Computed values

## PbC12N4H10Cl2 (P-1)
r²SCAN+rVV10 results
shear modulus: 6.1 GPa
Young's modulus: 15.7 GPa
Poisson ratio: 0.30
density: 2.24 g/cm³
hydrostatic bulk modulus: 9.1 GPa
universal anisotropy index: 15

## Mg8Rh (I4/mmm)
r2SCAN results
shear modulus: 25.9 GPa
Young's modulus: 65.8 GPa
Poisson ratio: 0.27
density: 2.72 g/cm³
hydrostatic bulk modulus: 47.0 GPa
universal anisotropy index: 7.5

## Mg6 Zn7 (R3̄m)
r2SCAN results
shear modulus: 32.3 GPa
Young's modulus: 82.8 GPa
Poisson ratio: 0.28
density: 4.49 g/cm³
hydrostatic bulk modulus: 62.6 GPa
universal anisotropy index: 0.20

## UH12C8O6 (P-1)
r²SCAN+rVV10 results
shear modulus: 18.9 GPa
Young's modulus: 47.8 GPa
Poisson ratio: 0.26
density: 3.07 g/cm³
hydrostatic bulk modulus: 18.5 GPa
universal anisotropy index: 17